[HSE06] BaCu8P4 (100) in P-1, 5.0 Å thick film (remark: doubtful: it includes the strain energy of another functional's geometry): surface energy σ = 1.00 J/m^2